First-principles data

[DFT (r2SCAN)] ferroelectric NbLiO3 (R3c, rhombohedral), Al interstitial (remark: the guest may have taken a host atom's site): nearest-neighbour distance d_NN of Al (neighbour: O), charge +3 = 1.88 Å
[hybrid DFT (HSE06)] ceria (CeO2) (Fm-3m), Al on Ce's site: nearest-neighbour distance d_NN of Al (neighbour: O), charge -1 = 1.81 Å, Al displacement from the ideal lattice site, charge state -1 = 0.83 Å
[DFT (r2SCAN)] alpha-NbO2, Al interstitial (remark: this charge state isn't settled): nearest-neighbour distance d_NN of Al (neighbour: O), charge +3 = 1.79 Å
[DFT (r2SCAN)] TiZrPb2O6 (R3m, rhombohedral), Al incorporated on the Pb sublattice, site 3a, first coordination shell 9 × O, average site–O distance 2.77 Å: nearest-neighbour distance d_NN of Al (neighbour: O), charge +1 = 1.81 Å, Al displacement from the ideal lattice site, charge state +1 = 1.46 Å, nearest-neighbour distance d_NN of Al (neighbour: O), charge 0 = 1.81 Å, Al displacement from the ideal lattice site, charge state 0 = 1.42 Å
[hybrid DFT (HSE06)] cubic Dy2O3, Al incorporated on the Dy sublattice, site 8a, first coordination shell 6 × O, average site–O distance 2.28 Å: nearest-neighbour distance d_NN of Al (neighbour: O), charge +4 = 1.73 Å, Al displacement from the ideal lattice site, charge state +4 = 0.77 Å, nearest-neighbour distance d_NN of Al (neighbour: O), charge +3 = 1.75 Å, Al displacement from the ideal lattice site, charge state +3 = 0.62 Å, nearest-neighbour distance d_NN of Al (neighbour: O), charge +2 = 1.83 Å, Al displacement from the ideal lattice site, charge state +2 = 0.35 Å
[DD-RSH-CAM] ferroelectric TaLiO3, Al incorporated on the Li sublattice: nearest-neighbour distance d_NN of Al (neighbour: O), charge +2 = 1.90 Å, Al displacement from the ideal lattice site, charge state +2 = 0.24 Å, nearest-neighbour distance d_NN of Al (neighbour: O), charge +1 = 1.90 Å, Al displacement from the ideal lattice site, charge state +1 = 0.25 Å
[DFT (r2SCAN)] hexagonal La2O3 (P-3m1), interstitial Al: nearest-neighbour distance d_NN of Al (neighbour: O), charge +3 = 1.75 Å, nearest-neighbour distance d_NN of Al (neighbour: O), charge +1 = 1.82 Å
[hybrid DFT (HSE06)] B-Ta2O5, Al interstitial (remark: this charge state isn't settled): nearest-neighbour distance d_NN of Al (neighbour: O), charge +3 = 1.85 Å, nearest-neighbour distance d_NN of Al (neighbour: O), charge +2 = 1.84 Å
[DD-RSH-CAM] alpha-SnO (P4/nmm), interstitial Al (remark: this charge state isn't settled): nearest-neighbour distance d_NN of Al (neighbour: O), charge +1 = 1.85 Å